Computed values

| compound | system | method | remark | mean optical permittivity |
|---|---|---|---|---|
| yttrium-substituted tetragonal HfO2 (P42/nmc) with a cation doping level of 6.25%, a compensating vacancy concentration of 1.56% of O sites and sequential dopant filling of adjacent cation layers parallel to (010) of the ferroelectric phase | stress-free, Hf30Y2O63 cell | DFT-LDA | not checked against measurements; the tetragonal cell is distorted, and is tetragonal only on average; the cell is held, and may deform if free | 5.13 |
| tetragonal (P42/nmc) Hf0.5Zr0.5O2:Pr with Pr at a cation-site fraction of 18.8% and compensating V_O at an O-site fraction of 4.69% | stress-free, one quasi-random Hf13Zr13Pr6O61 cell | GGA-PBEsol | not checked against measurements; the tetragonal cell is distorted, and is tetragonal only on average; the cell is held, and may deform if free; the atoms moved further after the cell was relaxed, which leaves some stress; nearer to cubic than to tetragonal | 5.20 |
| P21/c HfO2 with 6.25% of the cations replaced by Y and 3.12% by W | stress-free, one quasi-random Hf29Y2WO64 cell | r2SCAN meta-GGA | not checked against measurements | 4.59 |
| Hf0.5Zr0.5O2:(Sr,Ta) in the polar Pca2₁ phase, on 6.25% and 12.5% of cation sites respectively | stress-free, one quasi-random Hf13Zr13Ta4Sr2O64 cell | HSE06 hybrid DFT | not checked against measurements | 4.56 |
| tetragonal (P42/nmc) Hf0.5Zr0.5O2:Li with Li at a cation-site fraction of 6.25% and compensating V_O at an O-site fraction of 4.69% | stress-free, one quasi-random Hf15Zr15Li2O61 cell | r2SCAN+rVV10 | not checked against measurements; the tetragonal cell is distorted, and is tetragonal only on average; the cell is held, and may deform if free; nearer to cubic than to tetragonal | 4.74 |
| tetragonal (P42/nmc) HfO2:Li with Li at a cation-site fraction of 6.25% and compensating V_O at an O-site fraction of 4.69% | stress-free, one quasi-random Hf30Li2O61 cell | GGA-PBEsol | not checked against measurements; the tetragonal cell is distorted, and is tetragonal only on average | 4.94 |
| C-doped monoclinic HfO2 (P21/c) with C on 1.56% of anion sites and charge-compensating vacancies on 1.56% of O sites | stress-free, Hf32CO62 cell | r2SCAN+rVV10 | not checked against measurements | 4.68 |
| dual cation-doped m-Hf0.5Zr0.5O2 (P21/c) with Gd on 6.25% and Ge on 3.12% of cation sites and charge-compensating vacancies on 1.56% of O sites | stress-free, one quasi-random Zr15Hf14Gd2GeO63 cell | DFT-LDA | not checked against measurements | 5.05 |
| tetragonal (P42/nmc) HfO2:Mg with Mg at a cation-site fraction of 6.25% and compensating V_O at an O-site fraction of 3.12% | clamped to the polar phase's (001) plane at -2% biaxial strain, in its own lowest orientation, one quasi-random Hf30Mg2O62 cell | r2SCAN+rVV10 | not checked against measurements; the tetragonal cell is distorted, and is tetragonal only on average | 4.62 |
| vacancy-compensated K-doped HfO2 (monoclinic, P21/c) with 6.25% K on cation sites and 4.69% vacancies on O sites | stress-free, one quasi-random Hf30K2O61 cell | DFT-LDA | not checked against measurements | 4.81 |
| La/H co-substituted polar orthorhombic ZrO2, La at 3.12% of the cation sublattice and H at 1.56% of the anion sublattice | stress-free, one quasi-random Zr31LaO63H cell | r2SCAN+rVV10 | not checked against measurements | 5.06 |
| polar orthorhombic Pca21 phase of HfO2 codoped with nitrogen on 3.12% and hydrogen on 3.12% of the anion sites | stress-free, Hf32O60N2H2 cell | r2SCAN meta-GGA | not checked against measurements | 4.82 |